Calculated properties

* monoclinic Ni₅Ge [C2/m], (100) biaxial strain, ε = +1%: DFT-PBEsol magnetic moment per atom 0.1 μB/atom
* cubic Hf₂CrMn [Fm3̄m]: DFT-HSE06 magnetic moment per atom 0.7 μB/atom
* orthorhombic MoFeGa [Imm2], up-up-down spin configuration: mBEEF magnetic moment per atom 0.2 μB/atom
* Co7Si [Fm-3m]: optB86b-vdW magnetic moment per atom 1.2 μB/atom
* trigonal Co₃CuAg₄ [P3m1]: r²SCAN+rVV10 magnetic moment per atom 0.7 μB/atom
* tetragonal U₂RuGa₈ [P4/mmm], uniaxial [001] strain of +1.6%: DFT (LDA) (remark: not the ground state; doubtful) magnetic moment per atom 0.2 μB/atom
* Ba2CrNbO6 [Fm-3m], +1.6% uniaxial strain along [111]: TASK (remark: not the ground state) magnetic moment per atom 0.3 μB/atom
* orthorhombic Ti₂FeIr₂PdZnGa [I2₁2₁2₁], uniaxial [100] strain of +1.2%: DFT-PBEsol magnetic moment per atom 0.0 μB/atom